1. Pd2AgSn [Pmmm, #47]: TPSS N(E) within ~0.4 eV of EF 0.479 states/eV per atom
2. triiron boride (Fe3B) [I-42m, #121], (100) in-plane biaxial strain of -2.4%: HISS N(E) within ~0.4 eV of EF 0.245 states/eV per atom, near-EF spin polarization -24.97 %, largest local magnetic moment (spin contribution) 2.953 μ_B
3. Sb3Ga4P6As [R3m]: DFT (PBEsol) N(E) within ~0.4 eV of EF 0.341 states/eV per atom
4. CoCu4 [P42/m]: DFT (PBEsol) N(E) within ~0.4 eV of EF 0.744 states/eV per atom, near-EF spin polarization -55.25 %, largest local magnetic moment (spin contribution) 1.338 μ_B
5. Pt5Cu7 [Cm, #8], (001) in-plane biaxial strain of -3%: r2SCAN meta-GGA N(E) within ~0.4 eV of EF 0.553 states/eV per atom, energy relative to the unstrained structure 15.19 meV atom⁻¹, average of the two in-plane principal stresses (tension taken as positive) -6.486 GPa
6. Na2Sn3GeTe6 [C2/m]: DFT (PBEsol) N(E) within ~0.4 eV of EF 0.382 states/eV per atom
7. Ti3Ru2Ir [I4/mmm, #139], (001) in-plane biaxial strain of -1.2%: r2SCAN meta-GGA N(E) within ~0.4 eV of EF 0.785 states/eV per atom, energy relative to the unstrained structure 5.493 meV atom⁻¹, average of the two in-plane principal stresses (tension taken as positive) -4.594 GPa
8. Ti3Co5Al4 [Pmm2, #25], (010) in-plane biaxial strain of +3%: r2SCAN meta-GGA (remark: doubtful) N(E) within ~0.4 eV of EF 0.571 states/eV per atom, near-EF spin polarization -1.99 %, largest local magnetic moment (spin contribution) 1.098 μ_B